Computed values

When an interstitial hydrogen atom in sphalerite-type CdTe is calculated with HSE06, the r_min(H–Te), charge state q = +1 is 1.67 angstrom and the r_min(H–Cd), charge state q = -1 is 1.96 angstrom.